Simulation summary

* Zr6IrZn3 (P21/m): DFT-r2SCAN mean Bader basin volume V_Bader of Zr 17.1 Å³, mean Bader basin volume V_Bader of Ir 27.0 Å³, mean Bader basin volume V_Bader of Zn 20.6 Å³